Computed values

| compound | case | functional | remark | mean energy of the second-lowest majority-spin Nb d level in the conduction band (above the valence band edge) [eV] | bottom of the second-lowest majority-spin Nb d level in the conduction band (above the valence band edge) [eV] | top of the second-lowest majority-spin Nb d level in the conduction band (above the valence band edge) [eV] | filling of the second-lowest majority-spin Nb d level in the conduction band [%] | share on Nb of the second-lowest majority-spin Nb d level in the conduction band [%] |
|---|---|---|---|---|---|---|---|---|
| heavily doped InGaZnO4 (R3m) in which 1.4×10²¹ niobium atoms per cm³ replace 11.1% of the gallium atoms | crystal with separate Ga and Zn layers, neutral dopants in a periodic supercell, undoped r2SCAN lattice parameters, Cs site symmetry, without SOC | TASK on r²SCAN geometries | not checked against measurements; another form is close in energy, and other methods may prefer it | 3.98 | 3.92 | 3.99 | 0.0 | 74 |
| SnO2 (P42/mnm) with Nb on 4.17% of the Sn sites (1.1×10²¹ cm⁻³) | periodic array of neutral dopants, at the undoped r2SCAN lattice, no spin-orbit coupling | TASK on r²SCAN geometries | not checked against measurements; dopant states pin the Fermi level, so the carrier count is an estimate | 4.58 | 4.38 | 4.70 | 0.0 | 72 |
| Nb-substituted R3m InGaZnO4 (Ga-site fraction 6.25%, dopant density 7.7×10²⁰ cm⁻³) | crystal with separate Ga and Zn layers, neutral dopants in a periodic supercell, undoped r2SCAN lattice parameters, Cs site symmetry, without SOC | r2SCAN | not checked against measurements; another form is close in energy, and other methods may prefer it | 3.92 | 3.59 | 4.27 | 0.0 | 59 |